Simulation summary

compound & symmetry & case & theory & remark & result \\
\hline
TiTa3Al2C2 & P3m1 & neutral Ta vacancy (site 2 of 3), 32-atom cell & TPSS & - & D(E) averaged from about 0.4 eV below to about 0.4 eV above EF 0.350 states/eV per atom \\
Mo2SeTe3 & Pm & Bi substituting for Te (site 3 of 6), x_Bi = 16.7% & r2SCAN+D3(BJ) & - & D(E) averaged from about 0.4 eV below to about 0.4 eV above EF 0.410 states/eV per atom \\
AuAgZn2 & Fm-3m & neutral Ag-site vacancy, 32-atom simulation cell & revTPSS & - & D(E) averaged from about 0.4 eV below to about 0.4 eV above EF 0.266 states/eV per atom \\
Be4CuCd & F-43m & neutral Cu-site vacancy, 24-atom simulation cell & PBE+D3(BJ) & doubtful & D(E) averaged from about 0.4 eV below to about 0.4 eV above EF 0.142 states/eV per atom \\
BaTa3O6 & Cm & neutral Ta vacancy, 30-atom cell & r2SCAN & - & D(E) averaged from about 0.4 eV below to about 0.4 eV above EF 0.297 states/eV per atom \\
Hf4CN2 & Cmme & neutral N-site vacancy (site 2 of 2), 28-atom simulation cell & r2SCAN & - & D(E) averaged from about 0.4 eV below to about 0.4 eV above EF 0.446 states/eV per atom \\
SnSi3C2Ge2 & Pmm2 & with +3% equibiaxial strain parallel to (001) in the ordered crystal's frame & LDA & - & D(E) averaged from about 0.4 eV below to about 0.4 eV above EF 0.243 states/eV per atom \\
Sn3Ge & I-42d & - & PBE & - & D(E) averaged from about 0.4 eV below to about 0.4 eV above EF 0.519 states/eV per atom; ΔH_mix from the I41/amd end members Sn and Ge 13.90 meV atom⁻¹ \\
PdNiAl3 & P3m1 & - & PBE & - & D(E) averaged from about 0.4 eV below to about 0.4 eV above EF 0.257 states/eV per atom \\
TiSi & Cmmm & neutral Si-site vacancy, 32-atom simulation cell & PBE & - & D(E) averaged from about 0.4 eV below to about 0.4 eV above EF 0.702 states/eV per atom \\
Ge3C & P6_3mc & neutral interstitial Cu, 32-atom simulation cell & PBEsol & - & D(E) averaged from about 0.4 eV below to about 0.4 eV above EF 0.210 states/eV per atom \\
Nb4CN3 & P-3m1 & neutral N-site vacancy (site 2 of 2), 32-atom simulation cell & PBEsol & - & D(E) averaged from about 0.4 eV below to about 0.4 eV above EF 0.330 states/eV per atom \\
Li3Al2 & R-3m & Pb substituting for Al, 1 out of 14 & SCAN & - & D(E) averaged from about 0.4 eV below to about 0.4 eV above EF 0.169 states/eV per atom \\
NiIrSi2 & Pmn2_1 & Cu substituting for Ir, x_Cu = 25% & r2SCAN & - & D(E) averaged from about 0.4 eV below to about 0.4 eV above EF 0.231 states/eV per atom \\
Al & - & - & PBEsol & - & D(E) averaged from about 0.4 eV below to about 0.4 eV above EF 0.405 states/eV per atom \\
EuVSe4 & I4_1/amd & - & PBEsol & doubtful & D(E) averaged from about 0.4 eV below to about 0.4 eV above EF 0.837 states/eV per atom; electron spin polarization in an energy window around EF 81.54 % \\